When a Pca2_1 ZrO₂ (100) slab in vacuum (6 cation layers) (polar c axis, -1.5% in-plane biaxial strain, unpassivated) is calculated with PBEsol on r2SCAN+rVV10 geometries (remark: not checked against measurements), the surface energy (mean of both faces, relative to the equally strained crystal) is 1.5 J/m2, the energy relative to the bulk monoclinic (P21/c) phase without strain is 449.7 meV per cation, the energy of the equally strained crystal that it was cut from relative to the bulk monoclinic (P21/c) phase without strain is 65.0 meV per cation and the magnitude of the difference between its faces' vacuum levels is 0.00 eV.
We ran HSE06 on r2SCAN+rVV10 geometries on a Pca2_1 HfO₂ (100) slab in vacuum (4 cation layers) (polar c axis, bare surfaces) (remark: not checked against measurements) and found that its surface energy (mean of both faces) is 1.5 J/m2, its energy relative to the bulk monoclinic (P21/c) phase is 655.9 meV per cation, its energy of the crystal that it was cut from relative to the bulk monoclinic (P21/c) phase is 72.4 meV per cation and its magnitude of the difference between its faces' vacuum levels is 0.00 eV.
When a Pca2_1 Hf₀.₅Zr₀.₅O₂ (110) slab in vacuum (8 cation layers) (pristine surfaces, 2×1 lateral cell, c-axis polarization, Hf and Zr occupying alternate cation planes) is calculated with r2SCAN on r2SCAN+rVV10 geometries (remark: not checked against measurements), the surface energy (mean of both faces) is 1.7 J/m2, the energy relative to the bulk monoclinic (P21/c) phase is 549.9 meV per cation, the energy of the crystal that it was cut from relative to the bulk monoclinic (P21/c) phase is 55.3 meV per cation and the magnitude of the difference between its faces' vacuum levels is 0.00 eV.